indium metal (In) in No. 139, body-centred tetragonal structure, in tension along [001], other stresses relaxed
functional: r²SCAN
remark: in r2SCAN the structure is unstable, or nearly so, even before it's strained
min. In-In distance at max. stress (neighbors defined at zero strain): 3 angstrom
length of the longest original In–In bond at the stress maximum: 4.12 angstrom